DFT results

Within optB88-vdW//r2SCAN+rVV10, the reaction MoOF3* + H2 → MoHF3(OH)* on amorphous HfO2 with 6.7 OH per nm², carrying the product of O-H* + MoOF4 → O-MoOF3* + HF (1.19 nm² cell) (remark: not checked against measurements; one patch of a glass that a learned potential made; the precursor's own reaction is doubtful) is found to have an activation barrier (from the adsorbed state) of 2.00 eV, a transition-state energy (relative to the separated reactants) of 1.90 eV and a reaction energy (from the separated reactants to the adsorbed products) of 0.76 eV.
Trihydrido(trimethylamine)aluminium adsorbed on a full inhibitor layer of (dimethylamino)trimethylsilane (bound by SiMe3(NMe2) + H* → SiC3H9* + C2H7N; 0.7 per nm²) on methylated amorphous SiO2 with 2.8 × 10¹⁴ Si-CH3/cm² and 1.4 × 10¹⁴ OH/cm² (SiOCH model) (1.45 nm² cell) was studied in transition-state theory on HSE06-D3(BJ)//r2SCAN+rVV10 (remark: not checked against measurements; one patch of a glass that a learned potential made; the slab may have a lower form; with estimated vibrations), where its Arrhenius activation energy of molecular desorption (250 °C) equals 0.48 eV, its log10 of the rate constant of molecular desorption in s⁻¹ (150 °C) equals 10.6, its log10 of the rate constant of molecular desorption in s⁻¹ (250 °C) equals 11.7 and its log10 of the rate constant of molecular desorption in s⁻¹ (350 °C) equals 12.5.
Within optB88-vdW//r2SCAN+rVV10, the reaction F* + Hf(NMe2)4 → NMe2* + HfF(NMe2)3 (Hf(NMe2)4 = tetrakis(dimethylamido)hafnium) on TiN(111), with a full layer of F in the places of the next N (0.93 nm² cell) (remark: r2SCAN+rVV10 missed its lab check on barriers; crowded by its periodic images; the saddle may be that of another motion) is found to have an activation barrier (from the adsorbed state) of 1.71 eV and a transition-state energy (relative to the separated reactants) of 0.77 eV.